First-principles data

BEEF-vdW gives monoclinic Al₅P₂As₃(100) surface in C2 (4.4 Å thick) an electron affinity of 4.88 eV.
DFT-PBEsol gives Sr4P2ClBr in P2/m a volume of 29.9 Å³/atom.